Simulation summary

Compound; Symmetry; Functional; Result; observed
RbSrLaI6; P312, no. 149; r²SCAN+rVV10; "crystal density 3.77 g/cc; energy relative to the most stable decomposition products 93 meV/atom; cohesion energy 3.49 eV/atom"; -
L12 Fe3Pt; Pm-3m, no. 221; DFT (PBEsol); "crystal density 12.59 g/cc; N(EF) 1.40 per eV per atom"; -
Ce2Co3Al; R-3m, no. 166; DFT (PBE); "crystal density 8.39 g/cc; energy relative to the most stable decomposition products 51 meV/atom; cohesion energy 4.87 eV/atom; N(EF) 1.31 per eV per atom"; -
Tl3Fe2Cl9; P-3m1, no. 164; r²SCAN+U+rVV10; "crystal density 5.04 g/cc; energy relative to the most stable decomposition products -12 meV/atom"; -
VF3; I4/mcm, no. 140; r²SCAN+U; "crystal density 3.25 g/cc; energy relative to the most stable decomposition products 9 meV/atom"; VF3 (R-3c): density = 3.3628 g/cm³ (powder, 292 K, printed as specific gravity)
defect chalcopyrite MnGa2Se4; -; r²SCAN+rVV10; "crystal density 4.92 g/cc; energy relative to the most stable decomposition products -10 meV/atom; cohesion energy 3.68 eV/atom"; -
ordered Ba0.5Ca0.5Mg; P4/mmm, no. 123; DFT (r2SCAN); "crystal density 2.58 g/cc; energy relative to the most stable decomposition products 41 meV/atom; cohesion energy 1.94 eV/atom; N(EF) 0.77 per eV per atom"; -
NpFe4P12; Im-3; DFT (r2SCAN); "crystal density 5.95 g/cc; energy relative to the most stable decomposition products -46 meV/atom; cohesion energy 4.31 eV/atom"; -